r2SCAN ΔSCF on r2SCAN+rVV10 geometries predicts that a surface Si atom (bonded to 3 Si, and to O of the adsorbate; 0.5 Å below the adsorbate-free surface's top heavy atom) beside intact adsorbed MeOH on clean Si(100)-p(2×2) with buckled dimers (θ = 0.85 nm⁻²) has a BE(Si 2p3/2) relative to E$_{vac}$ of the surface prior to adsorption (single-line experimental calibration) of 105.22 eV, a ΔBE(Si 2p3/2) vs. the substrate peak of 0.97 eV, an initial-state part of BE(Si 2p3/2) − BE(substrate Si 2p3/2) of 0.83 eV and a final-state component of the Si 2p3/2 CLS (referenced to the substrate line) of 0.14 eV.

HSE06 ΔSCF on r2SCAN+rVV10 geometries predicts that a Si atom (bonded to O and 3 C) of intact adsorbed SiMe3(OMe) on dried amorphous SiO2, with strained, exposed Si and 1.4 free OH per nm² (coverage 0.69 per nm²) (remark: its lab check passed, but had no case like this; one small patch, and a learned potential made the glass; the surface is metastable, as it has a lower form) has a BE(Si 2p3/2) relative to E$_{vac}$ of the surface prior to adsorption (single-line experimental calibration) of 107.88 eV and a ΔBE(Si 2p3/2) vs. the substrate peak of -0.97 eV.

r2SCAN ΔSCF on r2SCAN+rVV10 geometries predicts that a surface Si atom (bonded to 3 Co and 3 Si, and to Cl of the adsorbate; 0.1 Å below the adsorbate-free surface's top heavy atom) beside reacted GeCl4 (split into Cl3Ge (on Co and Si) and Cl (on Co and Si)) on bare CoSi$_{2}$(111) slab whose topmost trilayer is Si–Co–Si (θ = 0.91 nm⁻²) (remark: its lab check passed, but had no case like this; other products may be lower) has a Si 2p3/2 BE (vs. E$_{F}$, one-point calibration to experiment) of 99.57 eV, a ΔBE(Si 2p3/2) vs. the substrate peak of 0.18 eV, an initial-state part of BE(Si 2p3/2) − BE(substrate Si 2p3/2) of 0.27 eV and a final-state component of the Si 2p3/2 CLS (referenced to the substrate line) of -0.09 eV.

PBEsol ΔSCF on r2SCAN+rVV10 geometries predicts that a Si atom (in SiH; bonded to H, and to 4 Ni and Si of the surface) of reacted SiH2 (split into SiH (on Ni and Si) and H (on Ni)) on clean NiSi(010) (Pnma setting, b the shortest axis) (θ = 0.89 nm⁻²) (remark: its lab check passed, but had no case like this; the thin slab distorts; the surface is metastable, as it has a lower form; other products may be lower) has a Si 2p3/2 BE (vs. E$_{F}$, one-point calibration to experiment) of 99.88 eV and a ΔBE(Si 2p3/2) vs. the substrate peak of 0.12 eV.

HSE06 ΔSCF on r2SCAN+rVV10 geometries gives a surface Si atom (bonded to 4 N; 1.4 Å below the surface's top heavy atom; one of 9 alike) of (0001) surface of β-Si$_{3}$N$_{4}$ with NH$_{2}$ and NH coverages of 6.0 and 6.0 nm⁻² (remark: its lab check passed, but had no case like this) a Si 2p3/2 XPS binding energy on the vacuum scale with single-line experimental calibration of 104.84 eV and a ΔBE(Si 2p3/2) vs. the substrate peak of 0.16 eV.